- Mg₂Cd₃TeS₄ (I-4m2, no. 119), Te monovacancy: r2SCAN+rVV10 with HSE06 band edges number of singly occupied orbitals in the +2 charge state 0.00, number of singly occupied orbitals in the 0 charge state 0.00, number of singly occupied orbitals in the -1 charge state 1, number of singly occupied orbitals in the -2 charge state 0.00
- CuAlTeO₆ (P4₂nm, no. 102), (101) surface, O termination above Cu, O, O and Te, from the bulk band edges: DFT-HSE06 electron affinity (EA) 6.15 eV
- Ni₂ScSbO₆ (R3, no. 146), (11-20) surface, O termination above 2 O, from the bulk band edges: DFT-HSE06 electron affinity (EA) 3.75 eV
- Ru₀.₅Mn₀.₅Si (P2₁3, no. 198), randomly mixed alloy: DFT-r2SCAN volume per atom 12.7 Å³ per atom